DFT results

Na2SeCl2Br4 (I4/m, No. 87) by DFT-HSE06 -> electron effective mass m* 0.97 mₑ
Y2Si2O7 (P21/m) by DFT-PBEsol -> electron effective mass m* 0.47 mₑ